formula & space group & system & functional & calculated energy gap [eV] \\
\hline
PbClI & P4/nmm, tetragonal & - & HISS+SOC & 2.99 \\
Ir3Al4 & R-3m, rhombohedral & (0001) surface plane, 20.2 Å film & HSE06 hybrid DFT & 0.00 \\
Mg2ZnCdS4 & Cm, monoclinic & - & PBEsol+D3(BJ) & 2.15 \\
SrPdTe & P-6m2, hexagonal & (11-20) surface plane, 6.9 Å film & HSE06 hybrid DFT & 1.16 \\